## SrLa2MgIr [P4/mmm]
r2SCAN meta-GGA results
real part of the relative permittivity at 633 nm: 0.18
absorptive part ε_2 of the complex permittivity for 633 nm light: 15